We ran r²SCAN on Sn substituting for As in HfCo4As2 (P42/mnm) (1 in 8) and found that its density of states within about 0.4 eV of the Fermi energy is 0.605 states/eV per atom, its spin polarization ratio near the Fermi energy is -43.61 %, its total magnetization of the cell is 23.21 μ_B and its largest local magnetic moment (spin contribution) is 1.602 μ_B.
We ran LDA on CdI2-type ZrTe2 and found that its density of states within about 0.4 eV of the Fermi energy is 0.333 states/eV per atom.